[GGA-PBE] MoHfN2 (space group P-6m2): V/N = 10.9 A^3/atom
[rVV10] VMnP2S6 (space group C2): magnetization M = 0.20 Bohr magnetons per atom
[GGA-PBE] anatase HfO2 (space group I41/amd), -3% biaxial strain in the (001) plane: static εr = 11.6 [observed: unstrained HfO2 (phase not stated): static permittivity = 25 (bulk value)]
[GGA-PBE] Bi2AuAgBa2 (space group P-6m2) (remark: doubtful: it includes the strain energy of another functional's geometry): ΔHf = -0.70 eV/atom
[GGA-PBE] W3V2Hf (space group Cmmm) (remark: doubtful: it includes the strain energy of another functional's geometry): ΔHf = 0.09 eV/atom
[GGA-PBEsol] Pr3BePS4 (space group P-43m), fixed BePr3PSe4 cell: N(EF) = 3.053 states/eV per atom, degree of spin polarisation around EF = 100 %, maximum site-projected spin moment = 1.959 Bohr magnetons
[r²SCAN] Ge7SeTe6 (space group R3): harmonic mean of the directional hole effective masses = 0.208 m_0
[SevenNet-0 (machine-learned potential)] Ta2ScYO8 (space group P2), (001) biaxial strain, ε = +0.5%: ΔE vs. the undeformed cell = 0.464 meV/atom, avg. in-plane stress (+ = tension) = 1.178 GPa